Simulation summary

CsMnBr3 (cesium manganese bromide) [P63/mmc, no. 194] by DD-r2SCANH (remark: not the ground state) → largest local magnetic moment (spin contribution) 4.703 Bohr magnetons; vs measured: ordered moment = 3.5 μB (CsNiCl3 type, for Mn, 4.5 K)
VCa2O3 [P-3m1, no. 164] by MACE-MPA-0 (machine-learned potential) (remark: not the ground state) → volume per atom 12.7 Å³/atom
Zr6PbCd [P4/mmm, no. 123], 1 + 1 superlattice by PET-MAD-S 1.6 (machine-learned potential) → polycrystalline shear modulus in the Voigt-Reuss-Hill approximation 37.95 GPa, Hill-averaged Young's modulus 99.26 GPa, Hill-averaged Poisson ratio 0.308, aggregate compressional wave velocity V_P 4.144 km s⁻¹, transverse sound velocity v_t of the polycrystalline aggregate 2.184 km s⁻¹, θ_D from the mean sound velocity 257.1 K
AgTi3 [Pm-3n, no. 223] by r²SCAN → volumetric mass density 6.227 g/cm³, avg. NN distance r_NN 2.635 Å, lattice parameter a 5.119 Å, average bond length from Ag to its 12 closest atoms 2.861 Å
MoSe2F [R-3m, no. 166] by GGA-PBEsol → volume per atom 18.2 Å³/atom
ZnMg3Se4 [P-43m, no. 215] by PBEsol+D3 → onset energy of strong light absorption (abs. coeff. 10/μm) 3.301 eV, 589 nm reflectivity 20.32 %, n at 589 nm 2.642, extinction coefficient at 589 nm 0.002, n at 193 nm 2.206, extinction coefficient at 193 nm 1.670
Co4PtHf [F-43m, no. 216] by SevenNet-0 (machine-learned potential) → B_0 205 GPa
scheelite-type calcium molybdate by GGA-PBEsol → electron effective mass m* 2.67 m_e
YSi2 (yttrium disilicide) [P6/mmm, no. 191] by LDA → formation energy per atom -0.63 eV atom⁻¹
chalcopyrite copper gallium telluride by HSE → volume per atom 27.6 Å³/atom
3R-silver indium oxide by RPA@r2SCAN → formation energy per atom -1.24 eV atom⁻¹
CdHgSe2 [R-3m] by RPA@r2SCAN → formation energy per atom -0.34 eV atom⁻¹
InTiCu6 [Pmm2, no. 25], 1 + 1 superlattice by TM → theoretical band gap 0.00 eV
BiInTe2 [R-3m, no. 166] by BLYP → polycrystalline shear modulus in the Voigt-Reuss-Hill approximation 14.46 GPa, Hill-averaged Young's modulus 35.23 GPa, C11 47.93 GPa, C12 10.85 GPa, C13 12.12 GPa, C33 27.31 GPa
Ta2RhAuCo2Cd2 [P-4m2], 1 + 1 superlattice by MS-B86bl (remark: doubtful) → D(E) averaged from about 0.4 eV below to about 0.4 eV above E_F 0.500 states/eV per atom, spin polarisation in the vicinity of the Fermi level -14.08 %, largest local magnetic moment (spin contribution) 1.585 Bohr magnetons
CVMo [P3m1, no. 156], 1 + 1 superlattice by HSE → D(E) averaged from about 0.4 eV below to about 0.4 eV above E_F 0.379 states/eV per atom